{"compound": "Pm-3m KTaO3(110) on P4mm PbTiO3(100), fit 2", "method": "r2SCAN+rVV10 with HSE06 band edges", "E_v(KTaO3) - E_v(PbTiO3) [eV]": -2.59, "E_c(KTaO3) - E_c(PbTiO3) [eV]": -2.02}
{"compound": "KLaS2(10-14) [R-3m]/TiO2(100) [P4_2/mnm] interface", "method": "r2SCAN+rVV10 with HSE06 band edges", "E_v(KLaS2) - E_v(TiO2) [eV]": 1.47, "E_c(KLaS2) - E_c(TiO2) [eV]": 1.54}
{"compound": "SiO2(001) [P4_12_12]/InSe(0001) [P6_3/mmc] interface, coincidence cell 2", "method": "r2SCAN+rVV10 with HSE06 band edges", "E_v(SiO2) - E_v(InSe) [eV]": -3.22, "E_c(SiO2) - E_c(InSe) [eV]": 3.21}
{"compound": "BiF3(101) [Pnma]/Ge(111) [Fd-3m] interface", "method": "r2SCAN+rVV10 with HSE06 band edges", "E_v(BiF3) - E_v(Ge) [eV]": -5.12}
{"compound": "Fm-3m KCl(100) on P-1 HfZrO4(110) [baddeleyite (110)]", "method": "r2SCAN+rVV10 with HSE06 band edges", "E_v(KCl) - E_v(HfZrO4) [eV]": -1.25, "E_c(KCl) - E_c(HfZrO4) [eV]": -0.0227}
{"compound": "ZnCO3(10-14) [R-3c]/InBO3(10-14) [R-3c] interface", "method": "r2SCAN+rVV10 with HSE06 band edges", "E_v(ZnCO3) - E_v(InBO3) [eV]": 0.186, "E_c(ZnCO3) - E_c(InBO3) [eV]": 1.27}
{"compound": "BaF2(110) [Fm-3m]/GeTe(11-20) [R3m] interface", "method": "r2SCAN+rVV10 with HSE06 band edges", "E_v(BaF2) - E_v(GeTe) [eV]": -4.36, "E_c(BaF2) - E_c(GeTe) [eV]": 3.77}
{"compound": "MgTi2O5(023) [Cmcm]/AlNbO4(001) [C2/m] interface", "method": "r2SCAN+rVV10 with HSE06 band edges", "E_v(MgTi2O5) - E_v(AlNbO4) [eV]": -0.290, "E_c(MgTi2O5) - E_c(AlNbO4) [eV]": -0.955}
{"compound": "RbSmS2(10-11) [R-3m]/Sb2Se3(101) [Pnma] interface", "method": "r2SCAN+rVV10 with HSE06 band edges", "remark": "4f levels left out", "E_v(RbSmS2) - E_v(Sb2Se3) [eV]": -0.736, "E_c(RbSmS2) - E_c(Sb2Se3) [eV]": 1.01}
{"compound": "P-3m1 CaI2(0001) on P-3m1 Mg3Sb2(0001), fit 2", "method": "r2SCAN+rVV10 with HSE06 band edges", "E_v(CaI2) - E_v(Mg3Sb2) [eV]": -3.63, "E_c(CaI2) - E_c(Mg3Sb2) [eV]": 0.129}
{"compound": "Pm-3m Mg3NF3(100) on Pnnm FeAs2(101)", "method": "r2SCAN+rVV10 with HSE06 band edges", "E_v(Mg3NF3) - E_v(FeAs2) [eV]": -2.03, "E_c(Mg3NF3) - E_c(FeAs2) [eV]": 2.13}
{"compound": "PbF2(111) [Fm-3m]/Bi2GeTe4(0001) [R-3m] interface", "method": "r2SCAN+rVV10 with HSE06 band edges", "E_v(PbF2) - E_v(Bi2GeTe4) [eV]": -2.10, "E_c(PbF2) - E_c(Bi2GeTe4) [eV]": 2.98}
{"compound": "F-43m BAs(110) on Aea2 Si2CN4(100)", "method": "r2SCAN+rVV10 with HSE06 band edges", "E_v(BAs) - E_v(Si2CN4) [eV]": 2.48, "E_c(BAs) - E_c(Si2CN4) [eV]": -1.53}
{"compound": "Fm-3m CaO(100) on P212121 BaSiO3(001)", "method": "r2SCAN+rVV10 with HSE06 band edges", "E_v(CaO) - E_v(BaSiO3) [eV]": 1.93, "E_c(CaO) - E_c(BaSiO3) [eV]": 0.787}
{"compound": "LiBr(100) [Fm-3m]/La2GeI2(0001) [R-3m] interface, coincidence cell 2", "method": "r2SCAN+rVV10 with HSE06 band edges", "E_v(LiBr) - E_v(La2GeI2) [eV]": -1.75, "E_c(LiBr) - E_c(La2GeI2) [eV]": 3.75}
{"compound": "Ibam Ba2ZnBi2(010) on I-42m Zr3GeO8(001)", "method": "r2SCAN+rVV10 with HSE06 band edges", "E_v(Ba2ZnBi2) - E_v(Zr3GeO8) [eV]": 4.86, "E_c(Ba2ZnBi2) - E_c(Zr3GeO8) [eV]": -0.820}